Simulation summary

| compound | symmetry | system | functional | remark | result |
|---|---|---|---|---|---|
| HfZrSnS3Se3 | Cm, monoclinic | - | LDA | doubtful: it includes the strain energy of another functional's geometry | energy of formation -1.11 eV per atom |
| Nd2CoO4 | I4/mmm, tetragonal | - | r2SCAN | - | energy of formation -2.82 eV per atom |
| Fe3Co2Pt6Ni | Amm2, orthorhombic | - | EAM (force field) | without LO-TO splitting | top optical phonon 240 cm⁻¹ |
| Sn2Cd6S7Se | P3m1, trigonal | - | GLLB-SC | doubtful | hole mass (harmonic mean over directions) 0.494 m_e |
| InGaPSb | Pmmm, orthorhombic | - | HSE06 | - | theoretical band gap 0.00 eV |
| C10H10F6IN2P | C2/m | -0.5% biaxial strain in the (100) plane | r²SCAN+D4 | doubtful | mean electron mass 2.43 electron masses |
| Ti3MoGa2 | Cmmm, orthorhombic | - | PBEsol | - | bulk modulus 151 GPa |
| RuIrNi4Al2C | P4/mmm | - | optPBE-vdW | - | density of states within about 0.4 eV of the Fermi level 0.648 states/eV per atom |
| MoAg2 | Immm, orthorhombic | - | EAM (force field) | - | volume 17.3 Å³ per atom |
| HfTiMo2O10 | P-1, triclinic | - | PBEsol | without LO-TO splitting | top optical phonon 964 cm⁻¹ |
| Ti5Co4Pt | P4/mmm, tetragonal | - | PBEsol | - | net moment 0.23 μB per atom |
| PtTe2O8 | C2/m, monoclinic | - | HSE06 | - | theoretical band gap 2.97 eV |